DFT results

At the HSE06 hybrid DFT level, a (100) slab of TaTi2Si3 [#10] (11.2 Å thick film) (remark: doubtful: it includes the strain energy of another functional's geometry) shows a surface energy of 1.89 J/m².
According to DFT (PBEsol), a molybdenum substitutional on aluminum (Mo(Al)) (next to 8 Al and 4 Ti) in HfGa2-type TiAl2 (site fraction 1/16) has a density of states within about 0.4 eV of the Fermi level of 0.508 states/eV per atom.